Within DFT-PBEsol, a neutral Sr interstitial in Sr2CaMoN4 in Pmn21 (32-atom cell) is found to have a calculated widest gap near the Fermi level of 1.908 eV and a calculated gap between filled and empty levels of 0.310 eV.
Within MS2, indium gallium aluminum nitride (In$_2$Ga$_3$AlN$_6$) in R3 is found to have a calculated widest gap near the Fermi level of 1.311 eV and a calculated gap between filled and empty levels of 1.311 eV.